Crystal & Symmetry & System & Method & Remark & Result & measured \\
\hline
Ni$_7$GaP$_2$ & I4/mmm & (100) surface plane, 5.4 Å film & r²SCAN & - & average nearest-neighbour interatomic distance 2.239 Å; separation of the film's two opposite outermost atomic planes 3.728 Å; min. internuclear distance 2.165 Å & - \\
Ni$_3$Ge$_2$ & R$\bar{3}$m & (0001) surface plane, 18.3 Å film & vdW-DF-cx & - & DOS within ~0.2 eV of E$_F$ 0.592 states/eV per atom & - \\
Cd$_4$ZnS$_4$Se & R3m & (11$\bar{2}$0) surface plane, 4.1 Å film & r²SCAN & - & ionization energy 6.19 eV & - \\
MoBr2Cl2 & C2/m & - & r2SCAN+rVV10 & - & mean atomic volume 25.1 Å³/atom & - \\
TaCuGa$_2$ & P4/mmm & - & r²SCAN & - & DOS within ~0.4 eV of E$_F$ 0.208 states/eV per atom & - \\
Zn$_2$SiO$_4$ phase II & - & - & HISS & - & calculated largest gap near E$_F$ 5.833 eV; calculated gap between the highest occupied and lowest unoccupied levels 5.833 eV & Zn2SiO4 (willemite, R-3): band gap 5.4 eV \\
K$_2$AuAgO$_4$ & Amm2 & (010) surface plane, 6.4 Å film & GGA-PBEsol & - & surface energy per unit area 0.22 J/m² & - \\
Mo2SeTe3 & Cm & sheet, 3 layers & r2SCAN+rVV10 & doubtful & m$_h$* (harmonic average over directions) 0.678 m_e & - \\
SrH2PbO2Br2 & Cm & (010) surface, 10.1 Å film & sX-LDA & - & electron affinity 2.36 eV & - \\
Sc4PS4 & I4/m & (110) surface, 17.3 Å film & r²SCAN & - & average nearest-neighbour interatomic distance 2.517 Å; separation of the film's two opposite outermost atomic planes 17.12 Å; min. internuclear distance 2.412 Å & - \\
BaSr$_2$Pd$_2$ & Cmc2$_1$ & (110) surface plane, 13.2 Å film & HSE06 & - & workfunction 2.52 eV & - \\
Ga3Al2NP4 & Cm & - & r²SCAN & - & formation energy per atom -0.56 eV atom⁻¹ & - \\
rutile SnO2 & P42/mnm & (101) surface, 10.7 Å film & GGA-PBEsol & - & electron affinity 6.55 eV & SnO2 (rutile, P42/mnm): electron affinity 4.5 eV (approximate, from conduction band minimum versus vacuum) \\
AlInO2 & I4mm & - & B3PW91 & - & mixing energy relative to InO and AlO in the I4/mmm structure -27.67 meV per atom & - \\
ScPd$_7$Ge$_2$ & - & (100) film, about 8 Å thick (on the ordered crystal's own axes), with Cu for the outermost Pd & GGA-PBEsol & doubtful: the cells may differ in a second way, such as a distortion that only some of them made, so their differences needn't come from the stated change & nearest-neighbour separation between a substitutional atom and the host film 2.456 Å & - \\
TaSe$_2$ & Cm & - & vdW-DF-cx & - & DOS within ~0.4 eV of E$_F$ 0.563 states/eV per atom & - \\